Formula  Symmetry  Theory  Magnetic moment per atom [μB/atom]
FePtNi2  P4/mmm  PBEsol  1.2
FeCoSi  P6₃/mmc  WC  0.8